First-principles data

r²SCAN+rVV10 run on Sn2ScCsO6 in P2/m, no. 10 finished: magnetic moment = 0.00 μB per atom
PBEsol, from the optical spectrum run on NiYSi in P-6m2, no. 187, wavelength: 633, thickness: 10 finished: Drude plasma energy ħω_p = 4.94 eV
r2SCAN meta-GGA run on Li3Si in Fm-3m, no. 225 finished: heat of formation = -0.22 eV/atom
DFT (PBEsol) run on HgRuBaGe in P4/nmm, no. 129 finished: heat of formation = -0.42 eV/atom
HSE06 hybrid DFT run on CuBaBr3 in Cc, no. 9 finished: calculated band gap E_g = 4.14 eV
r2SCAN meta-GGA run on Li3TiSbO6 in C2 finished: density = 4.21 g/cm^3, atomization energy per atom = 5.00 eV/atom
a learned potential, harmonic, on a structure that the potential relaxed and DFT didn't run on La2LiSbO6 in R-3, no. 148 finished: frequency of the softest zone-centre optic mode with a machine-learning interatomic potential (negative when imaginary) = 10 1/cm, maximum phonon frequency at Γ from a machine-learned interatomic potential (no NAC) = 708 1/cm, lowest phonon frequency at cell-doubling wavevectors from a machine-learning potential (negative if imaginary) = 51 1/cm, largest imaginary phonon frequency from a machine-learning potential (given as negative, 0 if none) = 0 1/cm, upper limit of the phonon spectrum predicted by an ML potential = 711 1/cm, MLIP-predicted mean phonon wavenumber = 336 1/cm
r2SCAN meta-GGA run on Cu2P2SeS in P2_1, no. 4 finished: cell volume per atom = 18.2 Å³/atom
r²SCAN+rVV10 run on MgHgCr2O8 in C2/m finished: heat of formation = -1.83 eV/atom
optB86b-vdW run on W4Pd3S14 in P312, no. 149 finished: cell volume per atom = 19.5 Å³/atom
r2SCAN meta-GGA run on KCu2Ge in R-3m finished: magnetic moment = 0.00 μB per atom
r²SCAN+rVV10 run on titanium monotelluride (TiTe) in P6_3/mmc, no. 194 finished: flat-surface absorptance averaged over the solar spectrum = 58 %, plasmonic quality factor −ε_1/ε_2 at 532 nm = 0.00, optical reflectance for 532 nm light = 33 %, visible light transmittance of a film 10 nm thick = 45 %